{"compound": "Cd2PbTe3", "space_group": "C2/c", "method": "PET-OMAD-S (machine-learned potential)", "volume per atom [Å³ per atom]": 28.9}
{"compound": "Pt8Zr", "space_group": "I4/mmm", "method": "DFT-r2SCAN", "volume per atom [Å³ per atom]": 15.8}
{"compound": "AlCa6GaO2", "space_group": "Fm-3m", "method": "DFT-PBEsol", "volume per atom [Å³ per atom]": 21.6}
{"compound": "Cd5Se2Te5Zn2", "space_group": "R3m", "system": "+2.4% uniaxial strain along [0001]", "method": "DFT-PBEsol", "volume per atom [Å³ per atom]": 31.0}
{"compound": "Be2Cd3Se4Te", "space_group": "Imm2", "method": "DFT-HSE06", "volume per atom [Å³ per atom]": 24.5}
{"compound": "IrNi3Ru4", "space_group": "P2/m", "method": "DFT-PBEsol", "volume per atom [Å³ per atom]": 12.5}
{"compound": "Sr2PI", "space_group": "R-3m", "method": "DFT-HSE06", "volume per atom [Å³ per atom]": 34.8}
{"compound": "BrCuO", "space_group": "Pna21", "method": "DFT (LDA)", "remark": "doubtful: it relaxed to a cell whose proportions differ from the given one's by over 8%", "volume per atom [Å³ per atom]": 17.4}